Computed values

* Pt$_2$CuAl intermetallic [I4/mmm, no. 139], (1 0 0) surface, 8.0 Å thin film: LDA N(E) within ~0.2 eV of E$_F$ 0.452 states/eV per atom
* Sc4Ga3Si [Pmm2]: r2SCAN+SOC N(E) within ~0.4 eV of E$_F$ 0.663 states/eV per atom
* Hg$_2$Zn$_2$SeTe$_3$ (11-20) [P3m1, no. 156], 10.9 Å thin film: EV93 VBM depth below vacuum 4.84 eV
* Zr$_3$Co$_8$Ni intermetallic [Cm, no. 8]: PBEsol+DMFT largest screened d-shell local moment in the paramagnetic phase 0.521 Bohr magnetons, instantaneous d-shell moment (maximum over sites) 1.527 Bohr magnetons
* Mn$_2$Co$_8$Al$_5$In intermetallic [P2/m, no. 10]: GGA-PBEsol E$_{form}$ -0.34 eV per atom
* VRhMn$_2$Se$_8$ (vanadium rhodium manganese selenide) [P-1, no. 2]: PBEsol+DMFT largest screened d-shell local moment in the paramagnetic phase 3.045 Bohr magnetons, instantaneous d-shell moment (maximum over sites) 3.303 Bohr magnetons
* GaSn$_2$Bi intermetallic [I-42d, no. 122], (1 1 0) surface, 6.8 Å thin film: r²SCAN (remark: doubtful: it includes the strain energy of another functional's geometry) surface energy σ 0.52 J/m2
* In$_4$GaP$_5$ (indium gallium phosphide) [I-4, no. 82]: BEEF-vdW calculated width of the largest electronic gap close to E$_F$ 0.843 eV, calculated E$_{LUMO}$ − E$_{HOMO}$ 0.843 eV [experiment: Ga0.2In0.8P (alloy, F-43m): band gap 1.54 eV (single crystal, 300 K, direct, absorption)]
* Sc$_4$FeGa$_3$ intermetallic [P4/mmm, no. 123], (1 1 0) surface, 11.3 Å thin film: r2SCAN+rVV10 (remark: doubtful: it includes the strain energy of another functional's geometry) surface energy σ 1.74 J/m2
* Co2PtNi2, (10-11) film, about 9 Å thick (on the ordered crystal's own axes), with Pd for the outermost Co: HSE total magnetic moment per atom 1.04 Bohr magnetons per atom
* IrCo$_2$Pt intermetallic [P4/nmm, no. 129]: MACE-MPA-0 (machine-learned potential) wavenumber of the lowest-lying optical phonon at the Brillouin zone centre (negative if imaginary) 95.91 1/cm
* L10 FePt [P4/mmm], Ga substituting for Fe, 1 in 16: r²SCAN unit cell dimension a 2.742 Å, length of lattice vector c 3.714 Å, average distance from the dopant site to its 12 nearest neighbors 2.724 Å, relative change in mean atomic volume 0.428 %
* Hg3Zn5S3Se5 [P3m1], neutral Se vacancy (site 5 of 5), 48-atom cell, from the pure elements: HSE formation enthalpy 3.83 eV
* Cu$_9$Sn$_2$Sb (copper tin antimonide) [C2/m, no. 12], Ag replacing Cu (site 1 of 4), site fraction 1/36: GGA-PBEsol N(E) within ~0.4 eV of E$_F$ 0.293 states/eV per atom
* PbSnSSe [P2$_1$/m, no. 11], neutral Sn-site vacancy, pure-element reservoirs, 32-atom supercell: HSE (remark: doubtful: it includes the strain energy of another functional's geometry) formation enthalpy 1.52 eV
* SnSSe [P6$_3$mc, no. 186], neutral Se-site vacancy, pure-element reservoirs, 24-atom supercell: PET-MAD-S 1.6+D3(BJ) (machine-learned potential) formation enthalpy 1.72 eV